Calculated properties

EuMg3(BF4)8 (C2/m) by r2SCAN+rVV10 -> density 2.97 g/cm³, energy above competing phases 28 meV/atom, cohesive energy 5.29 eV/atom
YInHfS4 (Cmcm) by r2SCAN -> density 4.75 g/cm³, energy above competing phases 95 meV/atom, cohesive energy 5.17 eV/atom
rhombohedral K3NaGe4O6 (R3) by r2SCAN -> density 3.55 g/cm³, energy above competing phases 86 meV/atom, cohesive energy 4.16 eV/atom
hexagonal Sn (elemental tin) (P6_222) by r2SCAN+rVV10 -> density 6.39 g/cm³, cohesive energy 3.20 eV/atom, states at Fermi level 0.493 per eV per atom [expt.: Sn (I41/amd): cohesive energy = 3.12 eV per atom (heats of formation); Sn (white, I41/amd): density = 7.304 g/cm³ (293.15 K)]
CuAmO2 (R-3m) by r2SCAN -> density 8.37 g/cm³, energy above competing phases 134 meV/atom, cohesive energy 5.15 eV/atom
orthorhombic Th3C4As (I222) by r2SCAN+rVV10 -> density 8.89 g/cm³, cohesive energy 7.20 eV/atom, states at Fermi level 0.632 per eV per atom
tetragonal Tl2CdGeS4 (I-42m) by r2SCAN -> density 5.94 g/cm³, energy above competing phases 13 meV/atom, cohesive energy 3.19 eV/atom
tetragonal TiV19O20 (I4) by r2SCAN+U -> density 5.46 g/cm³, energy above competing phases 36 meV/atom
trigonal Zn3TeSe2 (P3m1) by r2SCAN -> density 5.41 g/cm³, energy above competing phases 26 meV/atom, cohesive energy 2.69 eV/atom
trigonal AgPa3O8 (P-3m1) by r2SCAN+rVV10 -> density 9.55 g/cm³, cohesive energy 7.24 eV/atom
tetragonal thallium indium selenide by r2SCAN+rVV10 -> density 7.09 g/cm³, energy above competing phases -41 meV/atom, cohesive energy 3.25 eV/atom [expt.: density = 7.18 g/cm³ (tetragonal, single crystal, 293 K)]
orthorhombic RbNb2O4 (Pmmn) by r2SCAN -> density 5.21 g/cm³, cohesive energy 6.14 eV/atom, states at Fermi level 0.208 per eV per atom
TiO2 (Pm-3m) by r2SCAN -> density 3.26 g/cm³, energy above competing phases 80 meV/atom, cohesive energy 6.70 eV/atom [expt.: TiO2 (phase not stated): cohesive energy = 6.59 eV per atom (atomization enthalpy at 298 K, from measured heats, thermochemical cycle); TiO2 (tetragonal): density = 4.24 g/cm³ (X-ray)]
monoclinic Na2CrO3 (Cc) by r2SCAN -> density 3.15 g/cm³, energy above competing phases 92 meV/atom, cohesive energy 4.36 eV/atom
tetragonal NbNiAg (P4/nmm) by r2SCAN -> density 9.42 g/cm³, energy above competing phases 199 meV/atom, cohesive energy 4.58 eV/atom, states at Fermi level 0.52 per eV per atom
B-type lutetium(III) oxide by r2SCAN -> density 10.28 g/cm³, energy above competing phases 43 meV/atom, cohesive energy 7.25 eV/atom [expt.: Lu2O3 (Ia-3): density = 9.42 g/cm³ (theoretical density)]
rhombohedral ScHf3P2S4 (R-3m) by r2SCAN+rVV10 -> density 6.20 g/cm³, energy above competing phases 52 meV/atom, cohesive energy 6.07 eV/atom, states at Fermi level 0.18 per eV per atom
cubic Li3TaSe4 (I-43m) by r2SCAN+rVV10 -> density 5.48 g/cm³, cohesive energy 4.17 eV/atom
cubic Ti3Cu4Sn4 (P-43m) by r2SCAN -> density 6.79 g/cm³, cohesive energy 4.02 eV/atom
orthorhombic Cs2WO4 (caesium tungstate) (Cmcm) by r2SCAN+rVV10 -> density 5.01 g/cm³, cohesive energy 5.37 eV/atom
monoclinic Ag2Hg2SiSe3S2 (Cc) by r2SCAN -> density 6.26 g/cm³, energy above competing phases 43 meV/atom, cohesive energy 2.81 eV/atom
cubic MgHf3N4 (Pm-3m) by r2SCAN -> density 11.33 g/cm³, energy above competing phases -18 meV/atom, cohesive energy 6.82 eV/atom, states at Fermi level 0.14 per eV per atom
Cs2Li2Ni3Mn2O6(AsO4)2 (P-1) by r2SCAN+U+rVV10 -> density 4.73 g/cm³
Na2SrPbSnTeSe3 (R3m) by r2SCAN+rVV10 -> density 5.27 g/cm³, energy above competing phases 59 meV/atom, cohesive energy 3.49 eV/atom
orthorhombic Ti2B3 (Cmcm) by r2SCAN -> density 4.56 g/cm³, energy above competing phases 1 meV/atom, cohesive energy 6.60 eV/atom, states at Fermi level 0.27 per eV per atom
rhombohedral CdCN2 (cadmium carbodiimide) (R-3m) by r2SCAN+rVV10 -> density 4.86 g/cm³, energy above competing phases -27 meV/atom, cohesive energy 4.70 eV/atom
monoclinic NdTiO3Cl (C2/m) by HSE06 -> density 4.78 g/cm³, energy above competing phases 5 meV/atom
monoclinic Os4ZnAl6Si (P2_1) by r2SCAN -> density 10.31 g/cm³, cohesive energy 5.54 eV/atom
rhombohedral MgAl2Te4 (R-3m) by rev-vdW-DF2 -> density 4.47 g/cm³, energy above competing phases 33 meV/atom
orthorhombic MoRe2Al6 (C222) by r2SCAN -> density 7.97 g/cm³, energy above competing phases 89 meV/atom, cohesive energy 4.98 eV/atom, states at Fermi level 0.38 per eV per atom
monoclinic ZrS (zirconium monosulfide) (C2/m) by r2SCAN -> density 5.18 g/cm³, energy above competing phases 238 meV/atom, cohesive energy 5.94 eV/atom, states at Fermi level 0.41 per eV per atom
hexagonal NaInN (P6_3/mmc) by r2SCAN -> density 4.32 g/cm³, energy above competing phases 146 meV/atom, cohesive energy 2.80 eV/atom, states at Fermi level 0.24 per eV per atom